DFT results

Within WC, cubic ZrTa2 intermetallic (Fd-3m, #227) is found to have a density of states within about 0.2 eV of the Fermi level of 1.906 states/eV per atom.
Within GGA-PBE, trigonal Ga2S2Se (P-3m1, #164) (at 2 GPa) is found to have a density of states within about 0.2 eV of the Fermi level of 0.439 states/eV per atom.
Within r²SCAN, Mg2SnCdO4 (P4/mmm) is found to have a density of states within about 0.2 eV of the Fermi level of 0.092 states/eV per atom.
orthorhombic titanium tungsten nitride Ti4WN5 (Immm, #71) was studied in rev-vdW-DF2, where its density of states within about 0.2 eV of the Fermi level equals 0.441 states/eV per atom.
Within RPBE, tetragonal magnesium oxide MgO2 (I41/amd, #141) is found to have a density of states within about 0.2 eV of the Fermi level of 1.873 states/eV per atom and an energy relative to the Pa-3 structure of 826.5 meV/atom.
Within GGA-PBEsol, monoclinic silver indium antimonide Ag3In4Sb (Pm, #6) is found to have a density of states within about 0.2 eV of the Fermi level of 0.351 states/eV per atom.
Within PBE+D3, orthorhombic B4N3Sb (Imm2, #44) is found to have a density of states within about 0.2 eV of the Fermi level of 0.293 states/eV per atom.
Within GGA-PBEsol, rhombohedral thallium bismuth selenide TlBiSe2 (R-3m, #166) (on the lattice of TlBiS2) is found to have a density of states within about 0.2 eV of the Fermi level of 0.025 states/eV per atom.